Q: What does LAK ΔSCF on r2SCAN geometries give for an O atom (neighbours Ga at 1.79 Å (which has 4 O), Zn at 1.91 Å (4 O), Zn at 1.93 Å (4 O); 2.53 Å from the defect) at interstitial H (charge -1; as H on metal; nearest metals Zn at 1.6 Å, Zn at 1.7 Å, Zn at 2.5 Å, Zn at 3.0 Å and Ga at 3.0 Å) in amorphous Ga-Zn oxide (Ga:Zn = 1:5) (remark: not checked against measurements; a learned potential made the glass; usually not the lowest form at this charge; includes a lasting rearrangement of the glass; without the cell's charged background, about 0.2 eV higher per unit of positive charge)?
A: The O 1s chemical shift in binding energy, referenced to the average of all O sites in the defect-free film is -0.57 eV.

Q: What does HSE06 ΔSCF give for an O atom (bonded to 1 Zn at 1.98 Å, 1 Hf at 2.01 Å and 1 In at 2.11 Å; 6.5 Å from the defect's centre; 0.7 Å into the amorphous In3GaZn2O8 from the interface) at an O vacancy with added 2 H (charge +4; 0.3 Å into the amorphous In3GaZn2O8 from the interface) in a stack of amorphous In3GaZn2O8 with an amorphous HfO2 overlayer (remark: atoms' shifts narrowly missed their lab check; one small model of the interface; includes a wider rearrangement of the stack; the passivant doesn't stay bonded at the defect)?
A: The O 1s binding energy shift relative to the average inside the defect-free amorphous In3GaZn2O8 is 0.42 eV.

Task: estimate the HSE06 ΔSCF result for an O atom (bonded to 1 Zn at 1.96 Å and 2 Hf at 1.98 to 2.36 Å; 2.1 Å into the amorphous HfO2 from the interface) in a stack of amorphous InGaZnO4 with an amorphous HfO2 overlayer (remark: atoms' shifts narrowly missed their lab check; one small model of the interface).
Answer: O 1s chemical shift from the average binding energy in the bulk-like region of the amorphous HfO2 -0.34 eV

Task: estimate the LAK ΔSCF on r2SCAN geometries result for an added O atom (bonded to 4 Ti at 1.98 to 2.27 Å; 0.3 Å into the electrode from the electrode's outer plane) at interstitial O (0.3 Å into the electrode from the electrode's outer plane) in a stack of monoclinic HfO2(010) between TiN(001) electrodes with 7.5 more O per nm² (remark: atoms' shifts narrowly missed their lab check; one small model of the interface; includes a wider rearrangement of the stack; atoms move off their sites; the shift's zero is unsure by a few tenths of an eV; includes this model's interface dipole).
Answer: O 1s core-level shift relative to the mean binding energy 3 to 5.5 Å from the metal in defect-free monoclinic HfO2(010) -0.25 eV

Task: estimate the r2SCAN ΔSCF result for an O atom (bonded to 4 Hf at 2.03 to 2.81 Å; 3.4 Å from the defect's centre; 4.5 Å into the amorphous HfO2 from the electrode's outer plane) at N on O's site (1.6 Å into the amorphous HfO2 from the electrode's outer plane) in a stack of amorphous HfO2 between Ti3AlC(001) electrodes (remark: atoms' shifts narrowly missed their lab check; one small model of the interface; the stack's own moments are left out; the shift's zero is unsure by a few tenths of an eV).
Answer: EB(O 1s) − ⟨EB⟩(O 1s in defect-free amorphous HfO2, 3–5.5 Å from the metal) -0.49 eV

Task: estimate the HSE06 ΔSCF on r2SCAN geometries result for an O atom (neighbours Ga at 1.84 Å (which has 4 O), Ga at 1.86 Å (4 O), Zn at 2.13 Å (4 O), In at 2.62 Å (6 O)) in amorphous In-Ga-Zn-O (In:Ga:Zn = 3:2:1) (defect-free quenched configuration #3) (remark: not checked against measurements; a learned potential made the glass).
Answer: O 1s chemical shift in binding energy, referenced to the average of all O sites in the defect-free film 0.54 eV

Task: estimate the HSE06 ΔSCF result for an O atom (bonded to 1 H at 1.03 Å and 2 Si at 1.72 to 1.74 Å; bonded to the added H; 3.4 Å into the amorphous SiO2 from the interface) at interstitial H (charge +1; 4.1 Å into the amorphous SiO2 from the interface) in a stack of amorphous SiO2 on amorphous InGaZnO4 (remark: atoms' shifts narrowly missed their lab check; one small model of the interface; includes this model's interface dipole).
Answer: O 1s binding energy shift relative to the average inside the defect-free amorphous InGaZnO4 4.67 eV

Task: estimate the PBEsol ΔSCF on r2SCAN+rVV10 geometries result for an O atom (bonded to C, and to Ga of the surface; accepting an H bond from O) of intact adsorbed acetylacetone (enol) on clean In0.5Ga0.5As(110) slab (coverage 0.69 × 10¹⁴ cm⁻²) (remark: not checked against measurements; the alloy is an ordered stand-in; less sure, as electrons probably drifted into a level that the hole pulls down).
Answer: O 1s binding energy minus that of O bonded to C in gaseous acetylacetone 0.08 eV